Calculated properties

scheelite-type zirconium germanate, (0 0 1)-oriented surface, d_slab = 10.5 Å by PBEsol -> E_vac − E_CBM 3.8 eV
AlAs3Ga2 (space group Imm2), Fe substitutional on Ga, 1 in every 10 substituted by r²SCAN -> M_tot per cell 5 Bohr magnetons, largest atomic spin magnetic moment 3.521 Bohr magnetons
MgSnO3 (space group C2/m), (001) surface, 6.0 Å film by PBE -> calculated E_gap 1.8 eV; vs observed: MgSnO3 (phase not stated): optical gap = 3.38 eV (film, direct allowed, spray-deposited from 1:1 Mg:Sn solution, annealed at 500 C, Tauc plot)
HfLi2MoO6 (space group R3), Nb substitutional on Mo, 1 in every 4 substituted by PET-OMAD-S (machine-learned potential) -> substitutional energy -1.2 eV
HfTiN2 (space group P4/nmm), (100) surface, 9.4 Å film by rev-vdW-DF2 -> density of states N(E) averaged over approximately EF ± 0.2 eV 0.392 states/eV per atom
BaS2Sn (space group P2_1/c), (0 1 0)-oriented surface, d_slab = 18.0 Å by PBEsol -> E_vac − E_CBM 2.1 eV
AlTaO4 (aluminium tantalate) (space group Pbcn) by MACE-MPA-0 (machine-learned potential) -> ΔEf -3.1 eV/atom
chalcopyrite cadmium germanium phosphide, (1 1 0)-oriented surface, d_slab = 4.0 Å by PBEsol -> surface formation energy 0.6 J m⁻²
NiRu3 (space group P-6m2), Fe substitutional on Ni, +1% (0001) epitaxial strain, dopant fraction 1/9 by PBE -> a-axis length 2.724 Å, lattice constant c 8.345 Å, average bond length at the dopant site (12 nearest neighbors) 2.662 Å, relative change in volume per atom 0.139 %
B2 RuZr (space group Pm-3m), (1 1 0)-oriented surface, d_slab = 6.9 Å by PBEsol -> surface formation energy 2.4 J m⁻²
CaCuP (space group P6_3/mmc), (11-20)-oriented surface, d_slab = 4.0 Å by rev-vdW-DF2 -> E_vac − E_CBM 3.2 eV
Cd3SSeTe (space group Imm2), (0 1 0)-oriented surface, d_slab = 11.1 Å by GLLB-SC -> calculated lowest direct bandgap 2.016 eV
NbSe2 (space group P63/mmc), sheet, 2 layers by PBE+D3(BJ) -> mean distance to the closest neighbouring atom 2.595 Å, thickness between the outermost atoms 9.505 Å, mean layer spacing 6.127 Å
ordered Zr0.5Ti0.5S2 (space group P2_1/m), (0 1 0)-oriented surface, d_slab = 3.7 Å by HSE06 -> calculated E_gap 2.3 eV
AgBiS2 (silver bismuth disulfide) (space group R-3m), (11-20)-oriented surface, d_slab = 8.1 Å by PBE0@PBE -> calculated E_gap 2.4 eV; vs observed: bulk AgBiS2 (phase not stated): band gap = 0.9 eV (reflectivity)
LiGaS2 (lithium gallium sulfide) (space group R3m), Pb substitutional on Li, 1 in every 7 substituted by PBE -> a-axis length 3.907 Å, lattice constant c 20.37 Å, average bond length at the dopant site (4 nearest neighbors) 2.781 Å, relative change in volume per atom 7.864 %
AlGa3In2P6 (space group C2) by PET-MAD-S 1.6+D3(BJ) (machine-learned potential) -> bulk modulus K 76 GPa
γ′-Ni3Ti, (1 1 1)-oriented surface, d_slab = 6.2 Å by r2SCAN+rVV10 -> work function Φ 5.0 eV
NbO10TaV2 (space group Pm) by PBE -> a-axis length 3.877 Å, unit-cell edge length b 6.881 Å, lattice constant c 7.023 Å
YSc2In3N6 (space group C2/m), (100) surface, 20.9 Å film by PBE -> E_vac − E_CBM 2.9 eV
Mg2SnS3 (space group Immm), neutral Sn vacancy, 30-atom cell, from the pure elements by SevenNet-l3i5 (machine-learned potential) -> E_f -0.1 eV
Cu (copper), (001) thin film, ≈7-Å-thick layer by r2SCAN+D3(BJ) -> work function Φ 4.6 eV
CoNi3Si4 (space group R3), Al substitutional on Si (next to 1 Co, 6 Ni and 6 Si), 25% Al doping by revPBE (remark: doubtful: the average over energy may be far from the value at the Fermi level itself, and can even change the other way) -> density of states N(E) averaged over approximately EF ± 0.4 eV 0.337 states/eV per atom
PbSi5Ge6 (space group P3m1), Bi substituting for Si (site 3 of 5), 6.67% Bi by PBE -> density of states N(E) averaged over approximately EF ± 0.4 eV 0.164 states/eV per atom